Computed values

## Rb2HgPaCl6 (R3)
r²SCAN+rVV10 results
formation energy: -2.03 eV/atom

## Cs2Ga2P2S9 (Pmn21)
r²SCAN+rVV10 results
volume: 28.5 Å³/atom

## Sr2Zn3InGa4 (P-4m2)
DFT (r2SCAN) results
field gradient Vzz (Sr): 2.59 ×10²¹ V/m²
field gradient's asymmetry (Sr): 0.33
quadrupole coupling size (Sr): 19.1 MHz
highest NQR line (Sr): 3.15 MHz
field gradient Vzz (In): -6.94 ×10²¹ V/m²
field gradient's asymmetry (In): 0.00

## BaSrZn2In2 (P-3m1)
DFT (r2SCAN) results
unscreened plasma energy of free electrons: 3.24 eV
least unscreened plasma energy over polarisations: 3.13 eV
lowest plasmon: 10.49 eV
plasmonic quality −ε1/ε2 at 633 nm: 0.57
sunlight absorbed by an opaque piece: 44 %
daylight through a 10 nm film: 37 %

## Mn2Fe3Ga3 (Pmmm)
DFT (r2SCAN) results
calculated band gap: 0.00 eV

## TaC2H6SeCl5 (Cmc21)
r²SCAN+rVV10 results
hole mass (along b): 1.8 m_e
hole mass (along a): 3.8 m_e
hole mass (along c): 14 m_e

## CaMn(SO4)2 (P-3m1)
r²SCAN+U shifted to the HSE06 gap results
refractive index at 589 nm (across c): 1.63
refractive index at 589 nm (along c): 1.65

## K3Tl3NiF8 (R-3m)
r²SCAN+U results
site moments (Ni): 1.76 μB

## AcAmB12 (P4/mmm)
DFT (r2SCAN) results
electrons per atom (filled shells, Ac 6d): 1.6
band centre from the Fermi level (filled shells, Ac 6d): -5.52 eV
electrons per atom (filled shells, Ac 5f): 0.5
band centre from the Fermi level (filled shells, Ac 5f): -4.56 eV
electrons per atom (filled shells, Am 6d): 1.4
band centre from the Fermi level (filled shells, Am 6d): -5.54 eV

## Sr3Ir2H12 (P-3m1)
DFT (r2SCAN) results
volume: 11.7 Å³/atom

## Fe2Pt (Fd-3m)
r²SCAN + spin-orbit coupling results
orbital moments (spins along a, Fe): 0.047 μB
orbital moments (spins along a, Pt): 0.059 μB

## Au2SnSb (Pmmm)
DFT (r2SCAN) results
width of hyperbolic range: 0.00 eV
mean interband ε2 from 800 to 2500 nm: 31